Calculated properties

CaBi2O6 (P-31m), -0.5% biaxial strain in the (0001) plane | HSE | calculated band gap: 2.91 eV
AuBr$_{3}$Na$_{4}$ (Cmmm) | PET-OMAD-S (machine-learned potential) (remark: without LO-TO splitting) | maximum zone-center phonon frequency (no LO-TO splitting): 201 cm⁻¹
Bi$_{6}$CaIn$_{3}$Sr$_{2}$ (C2/m) | r²SCAN | polycrystalline longitudinal sound velocity: 2.652 km s⁻¹ | shear sound speed (polycrystalline): 1.328 km s⁻¹ | θ$_{D}$ from the mean sound velocity: 141.6 K
Ti3Si4C7 (R3m) | HSE | calculated minimum direct energy gap: 1.981 eV | harmonic mean of the directional hole effective masses: 0.722 m0
Cs$_{2}$I$_{4}$Pb (C2/m) | GGA-PBEsol | static ε$_{r}$: 11.7
InN$_{6}$Sc$_{4}$Y (Pmmm) | PET-OMAD-S+D3(BJ) (machine-learned potential) (remark: without LO-TO splitting) | maximum zone-center phonon frequency (no LO-TO splitting): 658 cm⁻¹
CsKTe (R$\bar{3}$m) | MACE-MPA-0 (machine-learned potential) | isotropic shear modulus μ (Hill approximation): 4.25 GPa | Hill Young's modulus E$_{H}$: 11.33 GPa | elastic constant C$_{11}$: 16.32 GPa | elastic constant C$_{12}$: 8.07 GPa | elastic constant C$_{13}$: 8.95 GPa | elastic constant C$_{33}$: 16.92 GPa
B$_{2}$FeLa$_{2}$NiRh$_{4}$ (I4/mmm) | SevenNet-l3i5 (machine-learned potential) | formation energy from the elements: -0.51 eV atom⁻¹